DFT results

IrS2 (Pnma) | r²SCAN+rVV10 | formation energy -0.53 eV/atom; vs experiment: formation enthalpy = -138 kJ/mol